Formula & Symmetry & System & Method & Electronic DOS in a window of about ±0.2 eV centered on the Fermi energy [states/eV per atom] \\
\hline
IrLa$_{3}$Mg$_{3}$Pd$_{2}$(10$\bar{1}$0) surface & P$\bar{6}$2m & 13.0 Å film & DFT (r2SCAN) & 0.726 \\
AlMo$_{2}$Ti(110) surface & F$\bar{4}$3m & 6.6 Å film & vdW-DF-cx & 0.823 \\